Calculated properties

- amorphous In-Zn oxide (In:Zn = 1:1), O atom (bonded to 2 In and 2 Zn; 3.95 Å from the defect) at interstitial H (charge -1; as H on metal; nearest metals Zn at 1.7 Å, In at 1.9 Å, Zn at 2.9 Å, Zn at 3.3 Å and Zn at 3.4 Å): HSE06 on r²SCAN geometries (remark: such values missed their lab check; a learned potential made the glass; usually not the lowest form at this charge; includes a lasting rearrangement of the glass) ¹⁷O quadrupole coupling constant (C_Q) 1.32 MHz